An O atom (bonded to 1 In and 3 Zn; 2.83 Å from the defect) at interstitial H (charge -1; as H on metal; nearest metals Zn at 1.7 Å, Zn at 1.7 Å, Zn at 2.9 Å, Zn at 3.1 Å and Zn at 3.2 Å) in amorphous In-Zn oxide (In:Zn = 1:5) was studied in DFT (r2SCAN) (remark: not checked against measurements; a learned potential made the glass; usually not the lowest form at this charge; without the cell's charged background, about 0.2 eV higher per unit of positive charge; with the core hole its sign may differ), where its initial-state O 1s binding-energy shift (relative to its element's mean in the defect-free film) equals -0.20 eV and its initial-state O 1s binding-energy shift (relative to the same atom without the defect) equals -0.09 eV.
Within rev-vdW-DF2, the reaction Cu(hfac)2(g) + 7/3 Al(CH3)3(g) → CuAl2(s) + 1/3 Al(hfac)(CH3)2(g) + CF2CCHCCF(g) + 19/3 CH3F(g) + 10/3 CO(g) + 2/3 HF(g) (hfac: hexafluoroacetylacetonate) (remark: this method missed its lab check, putting depositions too far uphill) is found to have an electronic reaction energy of 6.18 eV, a reaction free energy with each gas at 1 bar (200 °C) of -0.06 eV, a reaction free energy with each gas at 1 bar (300 °C) of -1.30 eV and a reaction free energy with each gas at 1 bar (400 °C) of -2.52 eV.